Crystal & Symmetry & System & Method & Remark & r$_{min}$(Zr–Ga), charge state q = -1 [angstrom] & off-center distance of the Zr dopant, charge state -1 [angstrom] \\
\hline
zinc-blende GaSb & F$\bar{4}$3m & Zr$_\text{Ga}$ & r²SCAN+rVV10 & this charge state isn't settled & 2.81 & 2.45 \\